Simulation summary

Q: What does r²SCAN give for Ta2O3(SeO3)2 (P21/c)?
A: The formation energy is -2.04 eV/atom.